DFT results

RPBE at r2SCAN's lattice predicts that the Zr_Y–H_i complex in cubic Y2O3 (Ia-3) (C1 geometry, q = 0) has a mean distance from H to 4 Y neighbours (for the defect's H) of 2.312 Å.